Calculated properties

| Crystal | Symmetry | Case | Functional | Cell volume per atom [A^3/atom] |
|---|---|---|---|---|
| CuZnSSe | P3m1, No. 156 | biaxially strained by +1% in the (10-10) plane | DFT (PBE) | 20.8 |
| BaSrTiPbO6 | Pmm2 | +0.8% biaxial strain in the (001) plane | PET-OMat-S (machine-learned potential) | 14.9 |